At the r2SCAN-L level, the PdNi2Al3 (101) surface (space group #123) (film thickness 13.8 Å) shows a work function Φ of 4.37 eV.